Simulation summary

RbZnLuBr6 in P312 by HSE06 (remark: without LO-TO splitting) -> highest phonon wavenumber at q = 0 (without LO–TO splitting) 182 cm⁻¹
Ge2Sn2S3Se in Cm by PBEsol -> heat of formation -0.36 eV/atom
Ti2WC2Si in P-6m2 by LDA -> density of states N(E) averaged over approximately E_F ± 0.4 eV 0.395 states/eV per atom
AlGaO2 in Imm2 by LDA (VWN) -> calculated energy gap 2.59 eV
Li3Lu3Zn2Ag in P-62m by WC -> density of states N(E) averaged over approximately E_F ± 0.4 eV 0.838 states/eV per atom
Ni2CuGa in I-4m2 by HSE06 (remark: doubtful: it includes the strain energy of another functional's geometry) -> heat of formation -0.19 eV/atom
Ga2SiSe in I-42d by r²SCAN -> harmonic average of the effective mass of holes over crystal directions 0.206 m_e
AlMo5 in Cmmm by PBEsol -> density of states N(E) averaged over approximately E_F ± 0.2 eV 0.790 states/eV per atom, polycrystalline shear modulus in the Voigt-Reuss-Hill approximation 95.97 GPa, VRH Young's modulus 253.9 GPa, ν_H 0.323, longitudinal acoustic velocity (polycrystalline average) 6.302 km s⁻¹, transverse elastic wave velocity in the polycrystal 3.222 km s⁻¹
tetragonal YNbO4 by HSE06 -> lattice parameter a 5.185 Å, lattice parameter c 10.97 Å, density 5.536 g cm⁻³, average nearest-neighbor distance 1.940 Å, minimum pair distance r_min around Nb sites 1.861 Å [experiment: a = 5.16, c = 10.89 Å (fergusonite-(Y), scheelite type), density 5.7 g/cm³ (fergusonite, tetragonal, natural mineral)]
ZrGeO4 in Cmmm by GAM -> lowest zone-center optical phonon frequency (negative if imaginary) 134.2 cm⁻¹, average high-frequency dielectric constant 4.886, isotropically averaged refractive index n(λ → ∞) 2.210
In2S2Te in I4_1md by WC (remark: doubtful) -> harmonic average of the effective mass of holes over crystal directions 2.245 m_e
Sr2PdAg in P4/mmm by LDA -> density of states N(E) averaged over approximately E_F ± 0.2 eV 0.493 states/eV per atom, Fermi-surface average of v_F 5.733 10⁵ m/s
Si3C in C2/m, biaxially strained by +1.5% in the (001) plane by r²SCAN -> volume per atom 15.2 Å^3/atom
RbKCaPbO4 in P2/m by PBEsol -> harmonic average of the effective mass of holes over crystal directions 1.302 m_e, polycrystalline shear modulus in the Voigt-Reuss-Hill approximation 40.10 GPa, VRH Young's modulus 101.8 GPa, highest zone-center phonon frequency of the computed cell 446.5 cm⁻¹, energy of mixing ΔE_mix (reference states: K2CaPbO4 and Rb2CaPbO4, both in space group P2/m) 16.17 meV atom⁻¹, ν_H 0.269
GaAlB2N4 in Cm, biaxially strained by -1.6% in the (100) plane by r²SCAN -> lattice parameter a 10.50 Å, lattice parameter b 2.797 Å, lattice parameter c 4.927 Å, density 4.465 g cm⁻³, average nearest-neighbor distance 1.655 Å, minimum first-shell distance around N 1.521 Å
Al4SbBi3 in P-43m by r²SCAN -> volume per atom 31.5 Å^3/atom
RbIrTe2 in P6_3/mmc by MACE-MPA-0+D3(BJ) (machine-learned potential) (remark: without LO-TO splitting) -> highest phonon wavenumber at q = 0 (without LO–TO splitting) 176 cm⁻¹
Ta2VB4 in Immm by r²SCAN -> electron-phonon resistivity at 300 K 13.4 μΩ·cm
Au2In2Sb in P-3m1 by r²SCAN (remark: doubtful) -> density of states N(E) averaged over approximately E_F ± 0.2 eV 0.362 states/eV per atom
Sc3GeSe2 in Immm, +3% uniaxial strain along [100], other dimensions held by HSE06 -> lowest zone-center optical phonon frequency (negative if imaginary) 108.5 cm⁻¹
Ni2Ge in P6_3/mmc, biaxially strained by -2% in the (0001) plane by HSE06 -> calculated energy gap 0.00 eV
In3BN3P in P3m1, biaxially strained by -2% in the (11-20) plane by MACE-MPA-0 (machine-learned potential) -> volume per atom 15.1 Å^3/atom
AgHg2AlSe2S2 in Cm by MS0 -> heat of formation -0.42 eV/atom
Y2ScInN4 in Cmmm by RS-DDH -> calculated energy gap 1.61 eV
Cu2Al3 in P-3m1, -1% [11-20] uniaxial strain by HSE06 -> calculated energy gap 0.00 eV
HfTaW4C4 in P2/m by r²SCAN -> bulk elastic modulus 323 GPa
Hg2SiGeP4 in I-4 by PBEsol -> heat of formation -0.06 eV/atom
Ti3AuN in Pm-3m, biaxially strained by +3% in the (001) plane by HISS (remark: doubtful) -> ⟨σ_∥⟩ (tension positive) 4.050 GPa
TaRu2In in Fm-3m by PBEsol -> volume per atom 15.6 Å^3/atom
TaV3Pt4 in I4/mmm by PBEsol -> heat of formation -0.60 eV/atom
Co3CuAl2 in P4mm, biaxially strained by +3% in the (001) plane by optB88-vdW -> calculated energy gap 0.00 eV
Na2ZrO3 in Cmmm by r²SCAN -> volume per atom 12.9 Å^3/atom